{"formula": "rhombohedral Sr2P(10-11) surface", "sg": "R-3m", "case": "11.2 Å film", "xc": "DFT (PBEsol)", "surface energy [J/m2]": 0.5}
{"formula": "tetragonal Pd3CoFe2(110) surface", "sg": "P4/mmm", "case": "7.5 Å film", "xc": "HSE12s", "remark": "doubtful: it includes the strain energy of another functional's geometry", "surface energy [J/m2]": 1.3}
{"formula": "tetragonal Au2Mg4Ca(001) surface", "sg": "P4_2/mnm", "case": "4.4 Å film", "xc": "r2SCAN+SOC", "remark": "doubtful: it includes the strain energy of another functional's geometry", "surface energy [J/m2]": 0.9}
{"formula": "AuBiTe", "sg": "P213", "case": "(001) surface, 10.3 Å film", "xc": "PET-OMat-S (machine-learned potential)", "surface energy [J/m2]": 0.2}
{"formula": "monoclinic CoZr2Ge2(010) surface", "sg": "C2/m", "case": "5.9 Å film", "xc": "r2SCAN+rVV10", "surface energy [J/m2]": 2.5}
{"formula": "cubic Ni2As(111) surface", "sg": "Fm-3m", "case": "9.3 Å film", "xc": "r2SCAN meta-GGA", "surface energy [J/m2]": 1.0}
{"formula": "Pd8Al", "sg": "I4/mmm", "case": "(001) surface, 7.7 Å film", "xc": "MEAM (force field)", "surface energy [J/m2]": 1.7}
{"formula": "orthorhombic CuY2Te(110) surface", "sg": "Cmcm", "case": "7.9 Å film", "xc": "DFT (PBEsol)", "surface energy [J/m2]": 1.1}
{"formula": "monoclinic MoSc5N6(010) surface", "sg": "C2/m", "case": "4.7 Å film", "xc": "HSE06 hybrid DFT", "remark": "doubtful: it includes the strain energy of another functional's geometry", "surface energy [J/m2]": 2.9}
{"formula": "orthorhombic SrHN(010) surface", "sg": "Cmcm", "case": "12.6 Å film", "xc": "DFT (PBEsol)", "surface energy [J/m2]": 0.6}
{"formula": "Mg2YCu2Ge2", "sg": "R-3m", "case": "(11-20) surface, 4.2 Å film", "xc": "MACE-MPA-0 (machine-learned potential)", "surface energy [J/m2]": 0.9}
{"formula": "α-GaF3(10-10) surface", "case": "5.8 Å film", "xc": "HSE06 hybrid DFT", "surface energy [J/m2]": 0.7}
{"formula": "AuAgIn", "sg": "I4mm", "case": "(110) surface, 10.1 Å film", "xc": "DFT (PBEsol)", "surface energy [J/m2]": 0.6}
{"formula": "tetragonal CdMgSSe(110) surface", "sg": "P4/mmm", "case": "16.3 Å film", "xc": "DFT-LDA", "remark": "doubtful: it includes the strain energy of another functional's geometry", "surface energy [J/m2]": 0.4}
{"formula": "orthorhombic ScLa3O6(010) surface", "sg": "Amm2", "case": "9.3 Å film", "xc": "HSE06 hybrid DFT", "surface energy [J/m2]": 1.4}
{"formula": "tetragonal Ni2YLa2B2N3(100) surface", "sg": "I4/mmm", "case": "3.6 Å film", "xc": "MACE-MPA-0 (machine-learned potential)", "surface energy [J/m2]": 1.1}
{"formula": "Mo2RuTe4", "sg": "P-1", "case": "(010) surface, 13.9 Å film", "xc": "HSEsol", "remark": "doubtful: it includes the strain energy of another functional's geometry", "surface energy [J/m2]": 0.3}
{"formula": "CaIrO3-type MgSiO3(110) surface", "case": "5.2 Å film", "xc": "SevenNet-0 (machine-learned potential)", "surface energy [J/m2]": 0.7}
{"formula": "tetragonal Zn3Be2SSe4(100) surface", "sg": "I-4m2", "case": "7.6 Å film", "xc": "HSE06 hybrid DFT", "surface energy [J/m2]": 0.4}
{"formula": "hexagonal RhTiGe(10-10) surface", "sg": "P6_3/mmc", "case": "11.2 Å film", "xc": "r2SCAN meta-GGA", "surface energy [J/m2]": 2.0}
{"formula": "triclinic PdSeI2(110) surface", "sg": "P-1", "case": "10.7 Å film", "xc": "r2SCAN meta-GGA", "remark": "doubtful: it includes the strain energy of another functional's geometry", "surface energy [J/m2]": 0.0}
{"formula": "trigonal Au2Pt(11-20) surface", "sg": "P-3m1", "case": "7.1 Å film", "xc": "HSE06 hybrid DFT", "remark": "doubtful: it includes the strain energy of another functional's geometry", "surface energy [J/m2]": 1.3}
{"formula": "rhombohedral Zn3CdSe2Te2(11-20) surface", "sg": "R3m", "case": "6.3 Å film", "xc": "PET-OMat-S (machine-learned potential)", "surface energy [J/m2]": 0.3}
{"formula": "monoclinic RuNb4(001) surface", "sg": "C2/m", "case": "8.5 Å film", "xc": "MACE-MPA-0 (machine-learned potential)", "surface energy [J/m2]": 2.3}
{"formula": "Mg2ZnSSe2", "sg": "Cmc21", "case": "(100) surface, 6.2 Å film", "xc": "HISS+SOC", "remark": "doubtful: it includes the strain energy of another functional's geometry", "surface energy [J/m2]": 0.6}
{"formula": "triclinic NaIBr3(001) surface", "sg": "P-1", "case": "16.1 Å film", "xc": "HSE06 hybrid DFT", "remark": "doubtful: it includes the strain energy of another functional's geometry", "surface energy [J/m2]": 0.0}
{"formula": "orthorhombic MoW6(001) surface", "sg": "Fmmm", "case": "15.6 Å film", "xc": "DFT (PBEsol)", "surface energy [J/m2]": 3.6}
{"formula": "tetragonal SnCdNaKS4(100) surface", "sg": "I-4", "case": "10.5 Å film", "xc": "PET-OMat-S+D3(BJ) (machine-learned potential)", "surface energy [J/m2]": 0.5}
{"formula": "hexagonal AlYMg(10-10) surface", "sg": "P6_3/mmc", "case": "17.4 Å film", "xc": "r2SCAN meta-GGA", "surface energy [J/m2]": 1.5}
{"formula": "WN", "sg": "Pm-3m", "case": "(110) surface, 12.5 Å film", "xc": "rMS-RPBEl", "remark": "doubtful: it includes the strain energy of another functional's geometry", "surface energy [J/m2]": 3.4}
{"formula": "KCl2", "sg": "C2/m", "case": "(001) surface, 8.8 Å film", "xc": "MACE-MPA-0 (machine-learned potential)", "surface energy [J/m2]": 0.1}
{"formula": "orthorhombic Ba4P2O(110) surface", "sg": "Cmce", "case": "9.7 Å film", "xc": "DFT (PBEsol)", "surface energy [J/m2]": 0.6}